Task: estimate the DFT-PBEsol result for GaVS₄ (Cmcm) (ε_biax = -0.8% in the (001) plane).
Answer: longest center-to-vertex distance in the V coordination polyhedron 2.213 Å and strain along the (001) plane normal 0.383 %

Q: What does DFT-PBEsol give for V₃Mn₃Sn₂ (Pm) (+2% [010] uniaxial strain) (remark: doubtful)?
A: The longest center-to-vertex distance in the V coordination polyhedron is 3.033 Å and the average Poisson strain is -0.540 %.

Q: What does DFT-PBEsol give for Ta₃VO₁₀ (Pm)?
A: The longest center-to-vertex distance in the V coordination polyhedron is 2.042 Å.

Task: estimate the DFT (r2SCAN) result for TaVO₅ (Pnma) (ε_biax = -1.2% in the (001) plane).
Answer: longest center-to-vertex distance in the V coordination polyhedron 1.719 Å and strain along the (001) plane normal 1.438 %

Task: estimate the DFT-PBEsol result for VSnS4 (Cmmm) (at 2 GPa).
Answer: longest center-to-vertex distance in the V coordination polyhedron 2.343 Å and volumetric strain -2.162 %

Task: estimate the DFT-PBE result for VTaSe₄ (Cmmm) (+1.5% [001] uniaxial strain).
Answer: longest center-to-vertex distance in the V coordination polyhedron 2.606 Å and average Poisson strain -0.428 %

Task: estimate the DFT-PBEsol result for VCr3B3C (Amm2).
Answer: longest center-to-vertex distance in the V coordination polyhedron 2.277 Å

Q: What does DFT-PBE give for NbV (Cmmm)?
A: The longest center-to-vertex distance in the V coordination polyhedron is 3.210 Å.

Task: estimate the DFT-PBE result for V₂TaTiC₄ (P2/c) (ε_biax = -0.75% in the (100) plane).
Answer: longest center-to-vertex distance in the V coordination polyhedron 2.134 Å and strain along the (100) plane normal 0.461 %

Q: What does DFT-PBE give for VMo₂Si₆ (Fmmm) (ε_biax = +1.5% in the (100) plane)?
A: The longest center-to-vertex distance in the V coordination polyhedron is 2.667 Å and the strain along the (100) plane normal is -0.500 %.

Task: estimate the r2SCAN+D3(BJ) result for NbVWS₈ (Cm) (at 3 GPa).
Answer: longest center-to-vertex distance in the V coordination polyhedron 2.381 Å and volumetric strain -9.436 %

Task: estimate the DFT (LDA) result for HfTi₂VO₈ (Cmmm) (ε_biax = -0.8% in the (010) plane).
Answer: longest center-to-vertex distance in the V coordination polyhedron 1.954 Å and strain along the (010) plane normal 0.277 %

Q: What does DFT-PBE give for VNbO4 (Cmmm)?
A: The longest center-to-vertex distance in the V coordination polyhedron is 2.023 Å.

Task: estimate the DFT-PBE result for VCo₂NiSi₂ (Pmn2₁) (at 4 GPa).
Answer: longest center-to-vertex distance in the V coordination polyhedron 2.840 Å and volumetric strain -1.897 %

Q: What does DFT-PBE give for β-Li₃VO₄ (+1.6% [010] uniaxial strain)?
A: The longest center-to-vertex distance in the V coordination polyhedron is 1.734 Å and the average Poisson strain is -0.461 %.

Q: What does DFT-PBEsol give for TiVO₄ (Cmmm) (-0.5% [001] uniaxial strain)?
A: The longest center-to-vertex distance in the V coordination polyhedron is 1.936 Å and the average Poisson strain is 0.162 %.

Q: What does DFT (r2SCAN) give for Ti₃VO₈ (Cm) (ε_biax = -1% in the (001) plane)?
A: The longest center-to-vertex distance in the V coordination polyhedron is 1.669 Å and the strain along the (001) plane normal is 0.823 %.

Q: What does DFT (r2SCAN) give for Ta2NbVO10 (Pm) (+1% biaxial strain in the (100) plane)?
A: The longest center-to-vertex distance in the V coordination polyhedron is 2.064 Å and the strain along the (100) plane normal is -0.611 %.

Q: What does DFT-PBE give for MnVO₄ (Cmmm) (ε_biax = +1% in the (001) plane)?
A: The longest center-to-vertex distance in the V coordination polyhedron is 1.938 Å and the strain along the (001) plane normal is -0.692 %.

Task: estimate the DFT (r2SCAN) result for HfTiV2O8 (Cmm2) (+2% biaxial strain in the (010) plane).
Answer: longest center-to-vertex distance in the V coordination polyhedron 1.974 Å and strain along the (010) plane normal -0.228 %

Task: estimate the DFT-PBE result for W₂TiVO₈ (Immm) (ε_biax = -1.2% in the (001) plane) (remark: not the ground state).
Answer: longest center-to-vertex distance in the V coordination polyhedron 1.977 Å and strain along the (001) plane normal 0.405 %

Task: estimate the DFT (r2SCAN) result for brannerite-type ZnV₂O₆ (C2/m) (-1.2% [010] uniaxial strain).
Answer: longest center-to-vertex distance in the V coordination polyhedron 1.834 Å

Q: What does DFT-PBEsol give for Ta₂TiVC₄ (C2/m) (+2% [010] uniaxial strain)?
A: The longest center-to-vertex distance in the V coordination polyhedron is 2.148 Å and the average Poisson strain is -0.452 %.

Task: estimate the DFT-PBEsol result for NaV₂O₅ (Pmmn) (at 12 GPa).
Answer: longest center-to-vertex distance in the V coordination polyhedron 1.974 Å and volumetric strain -19.49 %